Computed values

HSE06 gives the Co(Cd) defect in zinc blende CdTe a nearest-neighbour distance d_NN of Co (neighbour: Te), charge 0 of 2.67 Å and an off-center displacement of Co (charge state 0) of 0.05 Å.

HSE06 gives the Co(i) defect in trigonal Te (P3121, No. 152) (remark: this charge state isn't settled) a nearest-neighbour distance d_NN of Co (neighbour: Te), charge +1 of 2.62 Å.